First-principles data

r2SCAN+SOC run on Ta3MoZn2C2 (P3m1) finished: mean density of states in a window of roughly ±0.2 eV centred on EF = 0.292 states/eV per atom
PET-OMAD-S (machine-learned potential) run on CaGa2Si2 (P63/mmc) finished: elastic constant C44 = 22.97 GPa, νH = 0.316, speed of sound (longitudinal, polycrystalline) = 4.846 km s⁻¹, isotropic aggregate VS = 2.513 km s⁻¹, Debye characteristic temperature from elastic data = 306.8 K
PBEsol+D3(BJ) run on KRb2CsH4 (P4/mmm) finished: cell volume per atom = 25 Å³/atom
LDA run on tetradymite (Bi2Te2S), -3% uniaxial strain along [11-20] finished: strain energy = 5.365 meV atom⁻¹, σ_uniaxial (tensile > 0) = -1.937 GPa